DFT results

amorphous-phase InGaZnO$_4$, In atom (neighbours O at 2.05, 2.12, 2.23 and 2.29 Å; nearest metal Zn at 3.17 Å; 3.93 Å from the defect) at an O vacancy holding one H (charge 0; as H on metal; the missing O was bonded to 3 In; nearest metals In at 2.0 Å, In at 2.2 Å, In at 2.3 Å, Zn at 3.1 Å and In at 3.1 Å)
functional: HSE06 on r²SCAN geometries
remark: not checked against measurements; a learned potential made the glass; the structure isn't a minimum in HSE06; it may ionize in a larger cell; this method's Ga and In couplings were 30 to 70% too small in two measured radicals; the isotropic part lacks core polarization; this form is never the stable one in HSE06
isotropic ¹¹⁵In hyperfine coupling: 799 MHz
principal ¹¹⁵In hyperfine value (smallest in size): 770 MHz
principal ¹¹⁵In hyperfine value (middle in size): 774 MHz
principal ¹¹⁵In hyperfine value (largest in size): 853 MHz